First-principles data

Compound & Symmetry & Case & Method & Remark & Result \\
\hline
orthorhombic ordered Si$_{0.5}$Ge$_{0.5}$ & Pmma & uniaxially strained by +3.6% along [001], zero transverse strain & DFT-PBE & doubtful: the gap is so narrow that the bands may be crossed or inverted & calculated lowest direct bandgap 0.666 eV \\
InBGe & P63/mmc & - & DFT-r2SCAN & - & average volume per atom 19.0 Å³ per atom \\